Calculated properties

Task: estimate the r2SCAN0 result for La2W3O12 [Ia-3d].
Answer: net magnetic moment 0.00 μB per atom